First-principles data

Crystal  System  Method  Remark  W 4f7/2 binding energy (referenced to the Fermi level, calibrated to one measured line) [eV]  W 4f7/2 core-level shift with respect to the substrate line [eV]  Initial-state contribution to the W 4f7/2 core-level shift relative to the substrate peak [eV]  Screening component of the substrate-referenced tungsten 4f7/2 binding-energy shift [eV]
bare W(110)  surface W atom (bonded to H and 10 W; level with the adsorbate-free surface's top heavy atom) beside reacted B2H6 (split into BH3 (on W), BH2 (on W) and H (on W)), coverage 0.88 per nm²  r2SCAN ΔSCF on r2SCAN+rVV10 geometries  its lab check passed, but had no case like this; other products may be lower  31.20  -0.19  -0.02  -0.17